crystal, space group, system, theory, density of states within about 0.4 eV of the Fermi energy [states/eV per atom]
Sc4Ir2Pt, No. 166, -, DFT (r2SCAN), 0.485
MoPAs, C2/m, "Se substituting for P, 1 in 12", r²SCAN+SOC, 0.306
Sc4Pt2CuCd, No. 12, -, DFT (r2SCAN), 0.591
MoVS3Se, No. 25, "Bi_{S} defect (site 2 of 3), 1 in every 12 substituted", optB86b-vdW, 0.544